Computed values

At the r²SCAN level, a neutral Sr vacancy in MgCu2-type SrPt₂ (24-atom cell) shows a density of states within about 0.4 eV of the Fermi level of 0.471 states/eV per atom.

At the revPBE level, a neutral C vacancy in trigonal Hf₂ZrCN₂ [P3̄m1] (24-atom cell) shows a density of states within about 0.4 eV of the Fermi level of 0.290 states/eV per atom.